At the r2SCAN level, a vacancy on the Ga site near the interface of Al$_{2}$O$_{3}$ and As-terminated In$_{0.5}$Ga$_{0.5}$As (001) (5.4 Å into the In0.5Ga0.5As from interface 2, the lower As-terminated (001) face of In0.5Ga0.5As against Al2O3, at a site bonded to 4 As) (remark: one site in one model; one charge is only metastable; the same calculation in HSE06 missed its lab check) shows a transition level above valence band of In0.5Ga0.5As (-2/-3) of 0.46 eV.